Task: estimate the DFT (r2SCAN) result for Ca3C3Se (Cmmm).
Answer: energy offset between the first and second valence bands 0.37 eV

Task: estimate the DFT (r2SCAN) result for SrCu2S2 (Pnma).
Answer: calculated band gap 1.19 eV

Q: What does r²SCAN+rVV10 give for C12H14O4S3 (P-1)?
A: The average Bader charge of C is -0.09 e, the average Bader charge of H is 0.07 e, the average Bader charge of O is -1.38 e and the average Bader charge of S is 1.87 e.

Q: What does r²SCAN+rVV10 shifted to the HSE06 gap give for CdHgBr3 (C2/m)?
A: The static index of refraction (electronic only) is 2.17, the high-frequency dielectric constant is 4.71, the n at 589 nm is 2.28, the optical anisotropy Δn in the long-wavelength limit is 0.362, the Δn(589 nm) is 0.466 and the Abbe number is 14.

Task: estimate the DFT (r2SCAN) result for Al12Mn7 (P-1).
Answer: maximum local spin magnetic moment μ_spin within a sphere 3.08 μ_B

Task: estimate the DFT (r2SCAN) result for La14MgBi (P4/mmm).
Answer: cell volume per atom 35.6 A^3/atom

Q: What does r²SCAN+rVV10 give for BiInSeS2 (P21/m)?
A: The magnitude of e²qQ/h at the In site is 103 MHz, the highest pure quadrupole resonance frequency of indium is 15.8 MHz, the electric field gradient (EFG) Vzz at selenium nuclei is 2.57 ×10²¹ V/m² and the Se quadrupolar asymmetry parameter ηQ is 0.07.

Q: What does r²SCAN+rVV10 give for BiAgYb (P63mc)?
A: The bulk resistivity times mean free path along the axis where the product is largest is 119 ×10⁻¹⁶ Ω m².

Q: What does DFT (r2SCAN) give for AlPt6Fe (P4/mmm)?
A: The N(EF) with SOC is 0.72 per eV per atom and the cohesive energy per atom with spin-orbit coupling (SOC) is 5.37 eV atom⁻¹.

Q: What does DFT (r2SCAN) give for Zn3Ru (Pm-3m)?
A: The plasma frequency is 4.87 eV, the RMS Fermi velocity is 6.06 ×10⁵ m/s and the ρλ is 13.0 ×10⁻¹⁶ Ω m².

Q: What does r²SCAN+rVV10 give for Pd2Ba3P2 (Immm)?
A: The orbital-resolved DOS at EF for Ba 5d (eV⁻¹ per Ba atom) is 0.25, the orbital-resolved DOS at EF for Pd 4d (eV⁻¹ per Pd atom) is 0.26 and the orbital-resolved DOS at EF for P 3p (eV⁻¹ per P atom) is 0.28.

Task: estimate the DFT (r2SCAN) result for Sr3PdGa10O20 (C2/m).
Answer: shortest Ga–O distance 1.81 Å, shortest Pd–O distance 1.98 Å and shortest Sr–O distance 2.46 Å

Q: What does r²SCAN+U give for VTa2Zn2O8 (C2/c)?
A: The elastic stiffness C46 is 3.1 GPa.

Q: What does r²SCAN+rVV10 give for Tl2PbSe2O8 (R-3m)?
A: The electric field gradient (EFG) Vzz at thallium nuclei is -2.18 ×10²¹ V/m², the Tl quadrupolar asymmetry parameter ηQ is 0.00, the electric field gradient (EFG) Vzz at lead nuclei is -15.1 ×10²¹ V/m², the Pb quadrupolar asymmetry parameter ηQ is 0.00, the electric field gradient (EFG) Vzz at selenium nuclei is -0.73 ×10²¹ V/m² and the Se quadrupolar asymmetry parameter ηQ is 0.00.

Q: What does DFT (r2SCAN) give for In4Ni8Ca3 (P63mc)?
A: The elastic stiffness C11 is 148 GPa, the elastic stiffness C12 is 72.2 GPa, the elastic stiffness C13 is 55.1 GPa, the elastic stiffness C33 is 159 GPa and the elastic stiffness C44 is 31.8 GPa.

Task: estimate the DFT (r2SCAN) result for GaNbRu2 (P4/mmm).
Answer: average Bader charge of Ru -0.86 e, average Bader charge of Nb 1.31 e and average Bader charge of Ga 0.40 e

Q: What does DFT (r2SCAN) give for MnCuSr2O3S (P4/nmm)?
A: The 450 nm reflectance is 18 %, the 550 nm reflectance is 17 %, the 633 nm reflectance is 16 % and the 650 nm reflectance is 15 %.

Q: What does r²SCAN+U+rVV10 give for VBrF (C2/m)?
A: The average Bader volume per V atom is 11.6 Å³, the average Bader volume per Br atom is 32.9 Å³ and the average Bader volume per F atom is 13.7 Å³.

Task: estimate the DFT (r2SCAN) result for Ir2Rh5Ni2 (P-1).
Answer: average Bader charge of Ni 0.26 e, average Bader charge of Rh -0.02 e and average Bader charge of Ir -0.20 e

Task: estimate the DFT (r2SCAN) result for RhCo2Y5 (I4/mcm).
Answer: magnetic moment 0.00 μB per atom

Q: What does DFT (r2SCAN) give for PaRuGa2 (P21/m)?
A: The formation enthalpy is -0.57 eV atom⁻¹.

Task: estimate the DFT (r2SCAN) result for Zn3MgLa2 (P-3m1).
Answer: width of the hyperbolic region 0.00 eV and mean imaginary dielectric constant ε₂ due to interband transitions at wavelengths of 800 to 2500 nm 49

Q: What does DFT (r2SCAN) give for NiMo2Re2S8 (Imm2)?
A: The energy offset ΔE to the next same-spin valence band is 0.01 eV.

Task: estimate the DFT (r2SCAN) result for InCo2Sc (Pmma).
Answer: magnitude of e²qQ/h at the In site 93.9 MHz and highest pure quadrupole resonance frequency of indium 14.5 MHz

Q: What does DFT (r2SCAN) give for FeRhPd2 (Pmmn)?
A: The Fe magnetic moment is 3.45 μ_B, the Rh magnetic moment is 1.07 μ_B and the Pd magnetic moment is 0.43 μ_B.

Task: estimate the DFT (r2SCAN) result for Cu2ZnTeO6 (C2/c).
Answer: mean-field critical temperature 167 K and Curie-Weiss temperature θCW -134 K

Q: What does DFT (r2SCAN) give for Ce6Am4O19 (Cm)?
A: The Am-projected spin moment magnitude from a calculation with spin-orbit coupling is 4.84 μ_B and the total spin mag. moment incl. SO coupling is 21.30 μB per formula unit.

Task: estimate the DFT (r2SCAN) result for In2ScLa2 (C2/m).
Answer: magnetization 0.023 T and Fermi-level spin polarization 11 %

Task: estimate the r²SCAN+rVV10 result for Na2CsSbBr6 (R3).
Answer: magnitude of e²qQ/h at the Sb site 35.5 MHz and highest pure quadrupole resonance frequency of antimony 10.7 MHz

Q: What does DFT (r2SCAN) give for Ir6MnV (P4/mmm)?
A: The average Bader volume per V atom is 8.4 Å³, the average Bader volume per Mn atom is 9.0 Å³ and the average Bader volume per Ir atom is 15.6 Å³.

Q: What does r²SCAN+SOC give for Rb2K2HgAs2 (R-3m)?
A: The valence-band spin-splitting energy is 0.00 meV, the spin-splitting parameter α of the valence band is 0.00 eV Å, the conduction-electron spin splitting is 0.00 meV and the conduction-band spin-splitting constant α is 0.00 eV Å.

Task: estimate the DFT (r2SCAN) result for Rh5CoS8 (F-43m).
Answer: average Bader volume per Co atom 13.2 Å³, average Bader volume per Rh atom 14.8 Å³ and average Bader volume per S atom 18.8 Å³